HSE06 run on TiTaRuCo3 (No. 160) finished: DOS within ~0.4 eV of EF = 0.856 states/eV per atom
HSE06 run on Sc3Sb2Te (No. 164) finished: DOS within ~0.4 eV of EF = 0.327 states/eV per atom
vdW-DF run on HfBiSb (No. 129), 1/1 superlattice finished: DOS within ~0.4 eV of EF = 0.379 states/eV per atom, arithmetic mean of the Voigt and Reuss shear moduli = 25.98 GPa, Young's modulus E in the Hill approximation = 69.34 GPa, C11 = 103.3 GPa, C13 = 39.56 GPa, C33 = 122.8 GPa
r²SCAN run on Ba2Co3Rh3Pb4 (P6/mmm), 2 + 2 superlattice finished: DOS within ~0.4 eV of EF = 0.565 states/eV per atom, spin polarisation near the Fermi level = -28.42 %, largest on-site spin moment = 1.467 Bohr magnetons
LAK run on Na2TiAlTe4 (P-3m1), 1 + 1 superlattice finished: DOS within ~0.4 eV of EF = 0.266 states/eV per atom, spin polarisation near the Fermi level = 88.49 %, largest on-site spin moment = 0.924 Bohr magnetons
vdW-DF3-opt2 run on LaCuHgAu (No. 38), 1/1 superlattice finished: DOS within ~0.4 eV of EF = 0.560 states/eV per atom
OFR2 run on Ir4In3Pb3 (No. 13), 2/2 superlattice finished: DOS within ~0.4 eV of EF = 0.460 states/eV per atom
r2SCAN+D3(BJ)+SOC run on PdTeSe (No. 156), 1/1 superlattice finished: DOS within ~0.4 eV of EF = 0.423 states/eV per atom
WC run on TaTiSi2 (No. 26), 2/2 superlattice finished: DOS within ~0.4 eV of EF = 0.515 states/eV per atom
LDA run on TaTiIr2Rh2Zn2 (No. 115), 2/2 superlattice (remark: doubtful: the average over energy may be far from the value at the Fermi level itself, and can even change the other way) finished: DOS within ~0.4 eV of EF = 0.330 states/eV per atom
PBEsol+SOC run on B2 CoFe (Pm-3m) finished: DOS within ~0.4 eV of EF = 0.891 states/eV per atom, largest on-site spin moment = 2.720 Bohr magnetons, largest absolute orbital contribution to an atom's magnetic moment = 0.066 Bohr magnetons; vs experiment: ordered moment = 2.9 μB (for Fe)
OFR2 run on ordered MoAs0.5P0.5 (No. 25), 4/4 superlattice finished: DOS within ~0.4 eV of EF = 0.453 states/eV per atom
r²SCAN run on L10 VIr (P4/mmm) finished: DOS within ~0.4 eV of EF = 1.029 states/eV per atom
r²SCAN run on La2FeIrPd2Sb4 (No. 99), 1/1 superlattice finished: DOS within ~0.4 eV of EF = 0.584 states/eV per atom
HSE06 run on TiCo2AsP (No. 156), 1/1 superlattice (remark: doubtful: the average over energy may be far from the value at the Fermi level itself, and can even change the other way) finished: DOS within ~0.4 eV of EF = 0.422 states/eV per atom
TM run on Nb2Pd (I4/mcm) finished: DOS within ~0.4 eV of EF = 1.033 states/eV per atom
HSE06 run on CaCoRuSiGe (No. 99), 1/1 superlattice finished: DOS within ~0.4 eV of EF = 0.360 states/eV per atom
LDA run on TiCoSi (No. 62) finished: DOS within ~0.4 eV of EF = 0.776 states/eV per atom
WC run on VZnAl2 (No. 119) finished: DOS within ~0.4 eV of EF = 0.593 states/eV per atom
BLYP+SOC run on K2FeRuO6 (No. 225), 1/1 superlattice finished: DOS within ~0.4 eV of EF = 0.483 states/eV per atom, largest on-site spin moment = 3.385 Bohr magnetons, largest absolute orbital contribution to an atom's magnetic moment = 0.041 Bohr magnetons
r2SCAN+SOC run on Ca4Cu3Ag3Ga2 (No. 166), 2/2 superlattice finished: DOS within ~0.4 eV of EF = 0.458 states/eV per atom
PBEsol run on LaAg2Pb2 (I4/mmm) finished: DOS within ~0.4 eV of EF = 0.352 states/eV per atom
HSE06 run on SnSi2Ge2C (Pc), 2 + 2 superlattice finished: DOS within ~0.4 eV of EF = 0.082 states/eV per atom
MS0 run on ZnSbP (R3m) finished: DOS within ~0.4 eV of EF = 0.291 states/eV per atom
LDA run on Ti2MoCo (No. 123) finished: DOS within ~0.4 eV of EF = 0.943 states/eV per atom, largest on-site spin moment = 0.000 Bohr magnetons
PBEsol run on In2Ga2PN2Sb (No. 5), 1/1 superlattice finished: DOS within ~0.4 eV of EF = 0.155 states/eV per atom
HSEsol run on Ta3Te (No. 223) finished: DOS within ~0.4 eV of EF = 0.398 states/eV per atom
rSCAN run on Rh6IrPt (No. 123), 1/1 superlattice finished: DOS within ~0.4 eV of EF = 1.341 states/eV per atom
LDA run on ordered MnAl0.5In0.5 (No. 123) finished: DOS within ~0.4 eV of EF = 0.639 states/eV per atom, spin polarisation near the Fermi level = -35.52 %, largest on-site spin moment = 2.818 Bohr magnetons
r2SCAN-L run on Zr2TeSe (Pmc21), 1 + 1 superlattice finished: DOS within ~0.4 eV of EF = 0.431 states/eV per atom
AM05 run on MgCo2Zn3Si2 (P3m1) finished: DOS within ~0.4 eV of EF = 0.306 states/eV per atom
mBEEF run on HfZrCSi (Pm) finished: DOS within ~0.4 eV of EF = 0.311 states/eV per atom